crystal  symmetry  case  theory  work function [eV]
cubic CuGaGe  No. 216  (110) facet, d_slab = 6.1 Å  r2SCAN  4.70
YWN2  Pnma  (001) surface, 10.4 Å film  BEEF-vdW  4.50
orthorhombic Ca₂Zn₃  No. 71  (100) facet, d_slab = 4.4 Å  PBEsol  2.93
HfZrS2Te2  -  Ti substituting for Hf in a sheet, 1 in 6  HSE06  4.99
tetragonal VMn₂Al₅  No. 139  (100) facet, d_slab = 7.6 Å  PBEsol  4.58
hexagonal PdS  No. 194  (112̄0) facet, d_slab = 5.4 Å  PBEsol  5.22
rhombohedral Ni₃AuSn₆  No. 166  (112̄0) facet, d_slab = 6.4 Å  HSE06  4.47
monoclinic Ti₂WCu₄Al  No. 11  (010) facet, d_slab = 6.7 Å  r2SCAN  3.88
tetragonal LaAuAgGe₂  No. 119  (100) facet, d_slab = 4.4 Å  MS-B86bl  3.74
ZrIn2Al  I4/mmm  (100) surface, 10.3 Å film  PBEsol  4.24
orthorhombic Ta₂Nb₃Ru  No. 65  (010) facet, d_slab = 13.6 Å  PBEsol  4.49
monoclinic IrPtGe₂  No. 11  (010) facet, d_slab = 5.5 Å  HISS  4.86
monoclinic AgCuAl  No. 11  (001) facet, d_slab = 8.2 Å  SOGGA  4.00
tetragonal Ti₈Nb  No. 139  (001) facet, d_slab = 8.0 Å  r2SCAN  4.04
monoclinic Sc₆GeS₅  No. 12  (010) facet, d_slab = 11.0 Å  r²SCAN+SOC  2.90
Hf₂ZrSe₆  -  neutral v_Se defect (next to 3 Hf) in a sheet, 27-atom host supercell  r2SCAN  4.80